Computed values

* (10-10) surface of AlN with one NH2 bonded to each surface Al and one H bonded to each surface N, recoil ejection of Al(NH2) from the surface, kick along the outward normal to the group Al(NH2) as a whole, which has 3 Al-N bonds to the surface and whose Al lies 2.49 Å below the highest atom, 0.93 nm² cell at 0 K, one trajectory after a recoil of 17.25 eV: r2SCAN molecular dynamics F_restoring on Al(NH2) at t = 62.3 fs 1.74 eV/Å, F_restoring on Al(NH2) at t = 78.66 fs 0.13 eV/Å, F_restoring on Al(NH2) at t = 94.94 fs -0.13 eV/Å